Calculated properties

According to r2SCAN and r2SCAN+rVV10, the calcium magnesium telluride Ca₃MgTe₄ (P4/mmm) has an electronic dielectric constant of 6.38, an optical index n of 2.52, a Δn of 0.010, a sub-bandgap reflectance of 0.187, an α_el of 37.5 Å³ per formula unit and a highest LO frequency of the IR-active modes of 242 cm^-1.

According to HSE06, SrCaCrNbO6 (Pc) has an electronic dielectric constant of 4.67, an optical index n of 2.16, a Δn of 0.008, a sub-bandgap reflectance of 0.135 and an α_el of 15.6 Å³ per formula unit.

According to HSE06, scacchite (MnCl2) (R-3m) has an electronic dielectric constant of 3.15, an optical index n of 1.77, a Δn of 0.139, a sub-bandgap reflectance of 0.078 and an α_el of 6.83 Å³ per formula unit. In experiments on it, the refractive index is 1.622 (scacchite, at 589 nm, along c).

At the HSE06 level, calcium dioxide (C2/c) shows an electronic dielectric constant of 2.97, an optical index n of 1.72, a Δn of 0.165, a sub-bandgap reflectance of 0.071 and an α_el of 3.59 Å³ per formula unit. Experimentally, CaO2 (tetragonal, I4/mmm) has a refractive index of 1.895 (at 589 nm).